Computed values

MgZnTe2 (Pm) / DFT-HSE06 / mean distance from Te to its 4 nearest neighbours 2.731 Å
MgCd$_3$Zn$_2$Te$_6$ (Cm) / DFT-HSE06 / mean distance from Te to its 4 nearest neighbours 2.776 Å
Cs2K2Na4Te3Se (Pm) / DFT-HSE06 / mean distance from Te to its 4 nearest neighbours 3.139 Å / mean distance from Se to its 4 nearest neighbours 3.000 Å
Sc4SbTeS3 (Cm) / DFT-r2SCAN / mean distance from Te to its 4 nearest neighbours 2.885 Å / mean distance from S to its 4 nearest neighbours 2.626 Å
Rb$_2$Li$_2$Zn$_2$TeS$_3$ (C2) / DFT-HSE06 / mean distance from Te to its 4 nearest neighbours 2.694 Å / mean distance from S to its 4 nearest neighbours 2.415 Å
Mg$_4$SnTe$_2$Se$_3$ (Cm) / DFT-HSE06 / mean distance from Te to its 4 nearest neighbours 2.829 Å / mean distance from Se to its 4 nearest neighbours 2.667 Å
Sc4TeSe5 (C2) / DFT-HSE06 / mean distance from Te to its 4 nearest neighbours 2.867 Å / mean distance from Se to its 4 nearest neighbours 2.720 Å
AgAlSTe (Cc) / DFT-HSE06 / mean distance from Te to its 4 nearest neighbours 2.710 Å
Cd3Zn2Se3TeS (Cm) / DFT-HSE06 / mean distance from Te to its 4 nearest neighbours 2.755 Å / mean distance from S to its 4 nearest neighbours 2.458 Å
Al2S2Te (C2/m) / r2SCAN+D3(BJ) / mean distance from Te to its 4 nearest neighbours 2.883 Å